Computed values

At the r²SCAN level, tetragonal Re1 V2 in I4/mmm shows a ρλ product along the least favorable axis of 11.3 ×10⁻¹⁶ Ω m².

According to r²SCAN, monoclinic As4 Ni2 Pd2 Ti1 Zr2 in Pm has a ρλ product along the least favorable axis of 317 ×10⁻¹⁶ Ω m².